DFT results

| Crystal | Symmetry | System | Theory | Remark | Result | measured |
|---|---|---|---|---|---|---|
| rock-salt lithium chloride | - | - | GW (G0W0@PBE) | - | theoretical VBM–CBM gap 8.86 eV | band gap = 9.4 eV (NaCl structure) |
| TiCoNiSi3 | R3m | substitutional Mo on the Ti site (Mo_{Ti}), under -1% of biaxial strain in the (0001) plane (on the ordered crystal's own axes), 1 in 4 | PBE | - | density of electronic states g(E) within roughly 0.4 eV on either side of the Fermi level 0.269 states/eV per atom | - |
| Ni3Ag3Al2 | Pmm2 | - | LDA | doubtful: it includes the strain energy of another functional's geometry | ΔE_f -0.10 eV/atom | - |
| Zn2SSe | R3m | (11-20) surface, 7.8 Å film | LDA | - | VBM depth below vacuum 5.85 eV | - |